DFT results

F on O's site next to a vacancy of Sn in rutile SnO2 (space group P42/mnm) (charge -3, atom: Sn with 5 O at 1.93 to 2.11 Å and 1 F at 2.08 Å, 2.1 Å from the defect) was studied in r²SCAN ΔSCF (remark: such values missed their lab check, which had only other elements), where its core-level Sn 3d binding-energy shift (relative to the perfect crystal) equals -0.98 eV, its initial-state part of the Sn 3d shift (relative to the perfect crystal) equals -1.03 eV and its final-state (screening) part of the Sn 3d shift (relative to the perfect crystal) equals 0.05 eV.

Within r²SCAN ΔSCF, the F_{O} defect in alpha-SnO (space group P4/nmm) (charge +1, atom: Sn with 3 O at 2.14 to 2.23 Å and 1 F at 2.37 Å, 2.4 Å from the defect) (remark: such values missed their lab check, which had only other elements) is found to have a core-level Sn 3d binding-energy shift (relative to the perfect crystal) of 0.39 eV, an initial-state part of the Sn 3d shift (relative to the perfect crystal) of 0.39 eV and a final-state (screening) part of the Sn 3d shift (relative to the perfect crystal) of 0.00 eV.